At the r²SCAN+rVV10 level, the etch step H2O2(g) → H2O (near the surface, with no covalent bond to it) + O (on a further Si and a further H), with the surface's Si-H parted (the first reaction of H2O2 near the Si-Si back bond of (*Si)Si(OH)3; once the site has reacted with 2 H2O) on hydrogen-terminated silicon (111) with one Si-H bond per top-layer atom (1.15 nm² supercell) (remark: this method missed its lab check on barriers; another bond may react more easily) shows an activation energy E_a with respect to the adsorbed reactant state of 0.68 eV, a transition-state energy relative to the separated reactants of 0.05 eV and a reverse barrier of 4.94 eV.

According to HSE06-D3(BJ)//r²SCAN+rVV10, the reaction OH* + tBuCOOH → O2CtBu* + H2O (tBuCOOH = pivalic acid) on OH-terminated amorphous Al2O3 (7.2 OH nm⁻²) (1.11 nm² surface unit cell) (remark: r2SCAN+rVV10 missed its lab check on barriers; includes a surface proton's move; one patch of a glass that a learned potential made; the slab has a lower form) has a reaction barrier from the adsorbed state of 0.37 eV.

At the RPBE//r²SCAN+rVV10 level, the reaction H* + H* → H2(g) (recombinative desorption) at the two atoms of one dimer (Si-H and Ge-H) on otherwise Cl-passivated Si(001)-2×1 surface (surface cell area 2.36 nm²) (remark: r2SCAN+rVV10 missed its lab check on barriers; a higher saddle may lie on the way; other bonds change too; the surface rearranged as it relaxed) shows an E_a of 2.06 eV and a reverse activation energy from the adsorbed products of 0.64 eV.

At the rev-vdW-DF2//r²SCAN+rVV10 level, the reaction N-H* + HfCl4 → N-HfCl3* + HCl (first ligand exchange) on θ-TaN(0001), with a full layer of NH in the places of the next N (surface cell area 0.89 nm²) (remark: r2SCAN+rVV10 missed its lab check on barriers; its electronic state is in doubt) shows an energy barrier measured from the adsorbed state of 0.41 eV, a transition-state energy relative to the separated reactants of -0.69 eV, a reverse activation energy from the adsorbed products of 0.53 eV and an overall reaction barrier, maximum energy rise from any state to a subsequent state, including product desorption of 0.43 eV.

According to HSE06-D3(BJ)//r²SCAN+rVV10 with a ωB97M-V cluster correction, the reaction O-MoCl4* + Si2H6 → O-MoHCl3* + SiH2(SiH3)Cl (ligand swap with a co-reactant; following O-H* + MoCl5 → O-MoCl4* + HCl; the grafted Mo is bonded to one O of the surface) on α-cristobalite SiO2(101) with single silanols (one OH per surface Si) at 4.9 per nm² (surface cell area 1.63 nm²) (remark: not checked against measurements) has an energy barrier measured from the adsorbed state of 0.72 eV, a transition-state energy relative to the separated reactants of 0.32 eV, a reverse activation energy from the adsorbed products of 1.12 eV and an overall reaction barrier, maximum energy rise from any state to a subsequent state, including product desorption of 0.72 eV.

According to rev-vdW-DF2//r²SCAN+rVV10, the reaction RuCp2 → C10H9Ru* + H* (dissociative adsorption) on bare Ru(0001) (1.01 nm² cell) (remark: r2SCAN+rVV10 missed its lab check on barriers) has an energy barrier measured from the adsorbed state of 0.20 eV, a transition-state energy relative to the separated reactants of -0.79 eV, a reverse barrier of 0.82 eV and an overall energy barrier (largest rise from any state to a later one) of 0.20 eV.

According to r²SCAN+rVV10, the reaction O-H* + Hf(NEt2)4 → O-Hf(NEt2)3* + HNEt2 (first ligand exchange) on hydroxylated monoclinic HfO2(-111), with 2.3 terminal OH and 2.3 bridging OH per nm² (1.31 nm² cell) (remark: this method missed its lab check on barriers; crowded by its periodic images) has an energy barrier measured from the adsorbed state of 0.02 eV, a transition-state energy relative to the separated reactants of -2.05 eV and a reverse activation energy from the adsorbed products of 0.22 eV.

According to r²SCAN on r²SCAN+rVV10 geometries, the reaction Si-O + HF → Si-F + H-O of one molecule with one Si-O bond in hybrid organosilica glass (SiCOH) with CH2 substituted for one in four bridging oxygens (simulation cell Si32C16O48H32) (for the bond with the lowest-lying transition state identified) (remark: barely checked against measurements; the glass is a bond-switching model; probably about 0.2 eV too low, to judge by coupled cluster on molecules) has an activation energy relative to the molecule's lowest-energy state next to the bond of 0.90 eV.

According to rev-vdW-DF2//r²SCAN+rVV10, the etch step (*Ge)(*GeH)2GeH + H2(g) → (*Ge)(*GeH)GeH2 + *GeH2 (H2 breaking the Ge-Ge chain bond) on Ge(110), with one H on each top Ge atom (1.36 nm² cell) (remark: r2SCAN+rVV10 missed its lab check on barriers) has an activation energy E_a with respect to the adsorbed reactant state of 2.70 eV, a transition-state energy relative to the separated reactants of 2.66 eV and a reverse barrier of 1.66 eV.

At the HSE06-D3(BJ)//r²SCAN+rVV10 level, the reaction C5H7O2* + H2 → Hacac + H* at a full inhibitor layer of acetylacetone (enol) (bound by Hacac + OH* → C5H7O2* + H2O; 2.8 per nm²) on Cu2O(100) with a bridging OH density of 5.6 nm⁻², as a model of the native oxide on Cu (1.43 nm² surface unit cell) (remark: r2SCAN+rVV10 missed its lab check on layers' densities and losses; a higher saddle may lie on the way) shows a reaction barrier from the adsorbed state of 1.00 eV and a transition-state energy relative to the separated reactants of 0.95 eV.

At the HSE06-D3(BJ)//r²SCAN+rVV10 level, the reaction C4H12NSi* + H2 → C4H13NSi + H* at a full inhibitor layer of bis(dimethylamino)dimethylsilane (bound by SiMe2(NMe2)2 + H* → SiC4H12N* + C2H7N; 3.1 per nm²) on OH-terminated amorphous Ta2O5 (4.7 OH nm⁻²) (1.27 nm² surface unit cell) (remark: r2SCAN+rVV10 missed its lab check on layers' densities and losses; from a constrained structure, not a true saddle; one patch of a glass that a learned potential made; the slab has a lower form) shows a reaction barrier from the adsorbed state of 2.45 eV and a transition-state energy relative to the separated reactants of 2.41 eV.

At the HSE06-D3(BJ)//r²SCAN+rVV10 level, the reaction O-H* + HfCl4 → O-HfCl3* + HCl (first ligand exchange) on bixbyite-structure In2O3(111) surface hydroxylated with 3.4 bridge-bonded OH per nm² (surface cell area 1.78 nm²) (remark: r2SCAN+rVV10 missed its lab check on barriers; the saddle may be that of another motion) shows an energy barrier measured from the adsorbed state of 1.46 eV and a transition-state energy relative to the separated reactants of -1.48 eV.

At the HSE06-D3(BJ)//r²SCAN+rVV10 level, the reaction O-H* + Ru(C6H6)(chd) → O-Ru(chd)(C6H6·H)* (Ru(C6H6)(chd) = (benzene)(1,3-cyclohexadiene)ruthenium) on amorphous WO3 slab with a surface OH density of 4.1 per nm², modeling the native oxide on tungsten (1.46 nm² surface unit cell) (remark: r2SCAN+rVV10 missed its lab check on barriers; a lower path may exist; one patch of a glass that a learned potential made) shows a reaction barrier from the adsorbed state of 0.99 eV and a transition-state energy relative to the separated reactants of 0.07 eV.

According to PBE0-D3(BJ) on r²SCAN+rVV10 geometries, the reaction P=O + NH3 → P(NH2)-OH of one molecule with one P=O bond in phosphosilicate glass with one P to eight Si (modelled as Si32P4O74) (at one 1.46 Å bond picked as typical, with the attacked P bonded to O at 1.46, O at 1.55, O at 1.57 and O at 1.57 Å, and the double bond's O to 1 P) (remark: barely checked against measurements; the glass is a bond-switching model; other bonds change too; probably about 0.2 eV too low, to judge by coupled cluster on molecules; includes the molecule's move from another atom, where it may react more easily) has an activation energy relative to the molecule's lowest-energy state next to the bond of 2.08 eV.

According to r²SCAN+rVV10, the etch step F2(g) → F (near the surface, with no covalent bond to it) + F (on 1 B) (F2 breaking its F-F bond) on monolayer h-BN (1.35 nm² supercell) (remark: not checked against measurements; a spin crossing wasn't calculated) has an activation energy E_a with respect to the adsorbed reactant state of 0.21 eV, a transition-state energy relative to the separated reactants of -0.07 eV and an overall energy barrier (largest rise from any state to a later one) of 0.21 eV.

At the rev-vdW-DF2//r²SCAN+rVV10 level, the reaction OctSH → C8H17S* + H* (by S-H scission, with the H going to the surface's N; OctSH = 1-octanethiol) on bare TiN(100) surface (1.78 nm² surface unit cell) (remark: r2SCAN+rVV10 missed its lab check on barriers) shows a reaction barrier from the adsorbed state of 0.31 eV and a transition-state energy relative to the separated reactants of -1.00 eV.

According to ωB97M-V//r²SCAN+rVV10, the reaction N2H4(g) → N2H3* + H* (dissociative adsorption; N2H3 goes to the Al rest atom and H to the Al adatom) at an adatom and the nearest rest atom (bare Al and bare Al) on clean AlN(0001)-(2×2) with Al adatoms (surface cell area 1.00 nm²) (remark: r2SCAN+rVV10 missed its lab check on barriers) has an energy barrier measured from the adsorbed state of 0.94 eV, a transition-state energy relative to the separated reactants of -1.13 eV and a reverse barrier of 1.55 eV.

At the rev-vdW-DF2//r²SCAN+rVV10 level, the reaction Hf(OiPr)4 → Hf(OiPr)3* + OiPr* (Hf(OiPr)4 = tetraisopropoxohafnium) on wurtzite CoO(0001) with 5.7 bridging OH per nm² (a model of native cobalt oxide) (1.40 nm² surface unit cell) (remark: r2SCAN+rVV10 missed its lab check on barriers; includes a rearrangement of the surface; the saddle may be that of another motion; this method nearly closes the oxide's gap) shows a reaction barrier from the adsorbed state of 0.86 eV.

According to rev-vdW-DF2//r²SCAN+rVV10, the etch step (*N)2(*NH)Si(NH2) + SF4(g) → (*N)2(*NH)SiF + SF3(NH2)(g) (SF4 replacing NH2) on β-Si3N4(0001) with 6.0 NH2 and 6.0 NH per nm² (1.50 nm² cell) (remark: r2SCAN+rVV10 missed its lab check on barriers) has an energy barrier from the adsorbed state of 1.39 eV, a transition-state energy relative to the separated reactants of 0.76 eV and a reverse activation energy from the adsorbed products of 2.87 eV.

According to r²SCAN+rVV10, the etch step COF2(g) → COF (on 1 O) + F (on 1 Ti) (COF2 breaking its C-F bond) on uncovered (110) surface of TiO2 in the rutile structure (surface unit cell of 1.15 nm²) (remark: not checked against measurements; sensitive to the slab's thickness) has an energy barrier from the adsorbed state of 0.74 eV, a transition-state energy relative to the separated reactants of -0.01 eV, a reverse barrier of 1.84 eV and an overall barrier (largest rise from any state to a later one) of 0.74 eV.

At the ωB97M-V//r²SCAN+rVV10 level, the reaction O-ZnEt* + H2O → O-Zn(OH)* + C2H6 (co-reactant's ligand exchange; following O-H* + ZnEt2 → O-ZnEt* + C2H6; the grafted Zn is bonded to two O of the surface) on amorphous InGaZnO4 with a surface OH concentration of 6.9 per nm² (surface cell area 1.16 nm²) (remark: r2SCAN+rVV10 missed its lab check on barriers; one patch of a glass that a learned potential made; the barrier may be largely the molecule's release from another site) shows an energy barrier measured from the adsorbed state of 1.42 eV, a transition-state energy relative to the separated reactants of 0.49 eV and a reverse activation energy from the adsorbed products of 1.21 eV.

At the r²SCAN+rVV10 level, the reaction RuCpEt(CO)2 → C9H9O2Ru* + H* (by C-H scission; RuCpEt(CO)2 = dicarbonyl(cyclopentadienyl)(ethyl)ruthenium) on clean Mo(110) (1.12 nm² surface unit cell) (remark: this method missed its lab check on barriers) shows a reaction barrier from the adsorbed state of 0.16 eV and a transition-state energy relative to the separated reactants of -4.14 eV.

According to rev-vdW-DF2 on r²SCAN+rVV10 geometries, the reaction Si-O + NH3 → Si-NH2 + H-O of one molecule with one Si-O bond in x = 1.75 composition of a-SiOₓ modeled by Si40O70 (single typical site: bond length 1.61 Å, Si under attack with 4 O neighbors, departing O with 2 Si neighbors and a bond angle of 142°) (remark: barely checked against measurements; the glass is a bond-switching model; other bonds change too; probably about 0.2 eV too low, to judge by coupled cluster on molecules; includes the molecule's move from another atom, where it may react more easily) has an activation energy relative to the molecule's lowest-energy state next to the bond of 2.12 eV.

At the ωB97M-V//r²SCAN+rVV10 level, the reaction AsH3(g) + Cl* → AsH2* + HCl(g) (exchange with a surface group; the molecule's H atom bonds to the surface group's Cl atom, and the rest of the molecule stays on the surface) at a surface In atom on otherwise bare InP(001)(2×4) mixed-dimer surface (neighbouring P atom carrying H, lateral cell area 2.77 nm²) (remark: not checked against measurements; the barrier may be largely the molecule's release from another site) shows an energy barrier measured from the adsorbed state of 0.97 eV, a transition-state energy relative to the separated reactants of 0.45 eV, a reverse activation energy from the adsorbed products of 0.09 eV and an overall reaction barrier, maximum energy rise from any state to a subsequent state, including product desorption of 1.15 eV.

At the HSE06-D3(BJ)//r²SCAN+rVV10 level, the reaction NH3(g) → NH2* + H* (dissociative adsorption; NH2 goes to the Ga atom and H to the N atom) at two bonded surface atoms (bare Ga and bare N) on clean GaN (10-10) (surface cell area 1.32 nm²) (remark: r2SCAN+rVV10 missed its lab check on barriers) shows an energy barrier measured from the adsorbed state of 0.84 eV and a transition-state energy relative to the separated reactants of -0.80 eV.